Q: What does DFT-PBE give for ordered Zr$_{0.5}$Ti$_{0.5}$N (space group R$\bar{3}$m) (-2.4% uniaxial strain along [11-20])?
A: The lattice parameter a is 3.131 Å, the unit-cell edge length c is 15.43 Å, the D$_{calc}$ is 6.449 g/cm³, the average nearest-neighbor distance ⟨d$_{NN}$⟩ is 2.174 Å, the shortest N nearest-neighbour distance is 2.147 Å and the maximum distance from N to its first-shell neighbors is 2.270 Å.